Calculated properties

| compound | symmetry | system | lab value | method | result |
|---|---|---|---|---|---|
| threefold vacancy in HfO2 at Δμ(O) = −4 eV | - | - | - | VASP (PBEsol, Makov-Payne) | trap depth of the first electron 1.47 eV; E<sub>rel</sub> (first electron) 1.08 eV; binding energy E<sub>bind</sub> 0.000 eV |
| surface of Si(O)–CH<sub>2</sub>–Si dimers terminated by Cl on Si(O) and F on Si | - | - | - | VASP (PBE, initial state) | Si 2p chemical shift for the right-hand atom 0.60 eV |
| Ac<sub>2</sub>MgO<sub>4</sub> | Cmce, orthorhombic | - | - | DFT (r2SCAN) | ρ<sub>calc</sub> 8.76 g/cm^3; formation energy with respect to competing phases 7 meV per atom; E<sub>coh</sub> 6.29 eV/atom |
| Co<sub>2</sub>AlSi<sub>2</sub> | P-3m1, trigonal | - | - | DFT (r2SCAN) | enthalpy of formation -0.45 eV/atom |
| Ti on 3-plane ZnS on Si(110) | - | - | - | DFT-PBEsol | interfacial work of separation 1.04 J m⁻² |
| YCoSb<sub>2</sub> | C2/c, monoclinic | no spin | - | DFT (r2SCAN) | cell volume per atom 22.4 Å³/atom |
| β-Ca<sub>3</sub>N<sub>2</sub> | - | - | Ca3N2 (α, anti-bixbyite, Ia-3): band gap = 1.55 eV | DFT (r2SCAN) | calculated VBM–CBM gap 1.22 eV |
| Lu<sub>2</sub>Ru<sub>5</sub>B<sub>4</sub> | Fmmm, orthorhombic | - | - | DFT (r2SCAN) | cell volume per atom 13.3 Å³/atom |